Calculated properties

compound; case; theory; remark; result
amorphous InGaZnO4 with 6.9 OH per nm²; band of the symmetric C-H stretch of CH3 bonded to C (3 modes per cell) at the reacting site before the step O-H* + O-SiH2(NHtBu)* → (O)2SiH2* + tBuNH2 (earlier: SiH2(NHtBu)2 binds at O-H and loses NHtBu as tBuNH2), 1.2 nm² cell; PBEsol; "not checked against measurements; one small patch, and a learned potential made the glass"; per-cell infrared absorption intensity for light polarized normal to the surface 8.4 km/mol
a-SiO2 with 4.1 surface OH sites per nm²; band of the torsion of OH bonded to Hf (one mode per cell) at the reacting site before the step O-H* + O-Hf(OH)3* → (O)2Hf(OH)2* + H2O (earlier: HfCl4 binds at O-H and loses Cl as HCl, then H2O replaces the grafted group's Cl with OH, releasing HCl (three times)), slab model with a cell area of 1.5 nm²; PBEsol; "not checked against measurements; one small patch, and a learned potential made the glass; less sure, as it couples to atoms that were held; rough, from few k-points"; per-cell infrared absorption intensity summed over x and y in the surface plane 140 km/mol
Al(111) (clean); band of the antisymmetric deformation of CH3 bonded to N (4 modes per cell) at the reacting site after the step SiMe3* → SiMe2* + Me* (earlier: SiMe3(NMe2) dissociates at its bond to NMe2), slab model with a cell area of 1.1 nm²; PBEsol; "not checked against measurements; the product may have lower forms"; per-cell infrared absorption intensity for light polarized normal to the surface 10 km/mol
W(110) (clean); "band of the up-and-down vibration of H bonded to three W (mixed with the in-plane vibration of H bonded to three W; one mode per cell) at the reacting site after the step EtSH → SEt* + H* (EtSH dissociates at a bond to H), slab model with a cell area of 1.1 nm²"; r2SCAN+rVV10; "not checked against measurements; the product may have lower forms"; per-cell infrared absorption intensity for light polarized normal to the surface 0.1 km/mol
hydroxylated monoclinic HfO2(-111) with terminal and bridging OH densities of 2.3 and 2.3 nm⁻² respectively; band of the O-H stretch of OH bonded to Hf and Zr (one mode per cell) at the reacting site after the step O-H* + ZrCl4 → O-ZrCl3* + HCl, slab model with a cell area of 1.3 nm²; PBEsol; "not checked against measurements; the product may have lower forms"; per-cell infrared absorption intensity for light polarized normal to the surface 0.2 km/mol
bare Ir(111); band of the Ir-F stretch of F bonded to Ir (one mode per cell) at the reacting site before the step F* + H* → HF (earlier: HF dissociates at a bond to H), 1.0 nm² cell; PBEsol; not checked against measurements; per-cell infrared absorption intensity for light polarized normal to the surface 18 km/mol
Si0.5Ge0.5(100)-(2×1):H (one H bonded to each dimer atom); band of the symmetric C-H stretch of CH3 bonded to N (2 modes per cell) at the reacting site after the step Si-H* + Hf(NEtMe)4 → Si-Hf(NEtMe)3* + HNEtMe, slab model with a cell area of 1.2 nm²; r2SCAN+rVV10; "not checked against measurements; one random arrangement of the alloy; the product may have lower forms"; per-cell infrared absorption intensity for light polarized normal to the surface 5.7 km/mol
otherwise H-covered Si(001)-2×1 whose top layer is Ge; band of the symmetric Si-H stretch of SiH2 bonded to two Ge (one mode per cell) at the reacting site before the step SiH2* → Si* + H2(g) (bridging the two atoms of one dimer (Ge and Ge)), slab model with a cell area of 2.4 nm²; r2SCAN+rVV10; not checked against measurements; per-cell infrared absorption intensity for light polarized normal to the surface 39 km/mol
Mo(110) (clean); "band of the rock of CH3 bonded to C (mixed with the wag of CH2 bonded to C and three Mo; C-C stretch of CH3 bonded to C; the higher in wavenumber of 2 such; one mode per cell) at the reacting site before the step Et* + H* → C2H6 (earlier: C2H6 dissociates at a bond to H), slab model with a cell area of 1.1 nm²"; PBEsol; not checked against measurements; per-cell infrared absorption intensity for light polarized normal to the surface 0.1 km/mol
Ru(0001) (clean); "band of the rock of CH3 bonded to C (the 3rd highest in wavenumber of 4 such; 2 modes per cell) at the reacting site after the step AlMe2(OiPr) → AlMe(OiPr)* + Me*, slab model with a cell area of 1.0 nm²"; rev-vdW-DF2; "not checked against measurements; the product may have lower forms"; per-cell infrared absorption intensity for light polarized normal to the surface 2.2 km/mol
hydroxylated α-Al2O3(0001), with 15.3 bridging OH per nm²; "band of the antisymmetric Hf-O stretch of OH bonded to Hf (mixed with the bend of OH bonded to Hf; the higher in wavenumber of 2 such; one mode per cell) at the reacting site before the step O-H* + O-Hf(OH)3* → (O)2Hf(OH)2* + H2O (earlier: HfCl4 binds at O-H and loses Cl as HCl, then H2O replaces the grafted group's Cl with OH, releasing HCl (three times)), 1.4 nm² cell"; r2SCAN+rVV10; not checked against measurements; per-cell infrared absorption intensity for light polarized normal to the surface 0.3 km/mol
Rh(111) (clean); band of the rock of NH2 bonded to two Rh (2 modes per cell) at the reacting site after the step N2H4 → NH2* + NH2* (N2H4 dissociates at its N-N bond), slab model with a cell area of 1.0 nm²; r2SCAN+rVV10; "not checked against measurements; the product may have lower forms"; per-cell infrared absorption intensity for light polarized normal to the surface 0.0 km/mol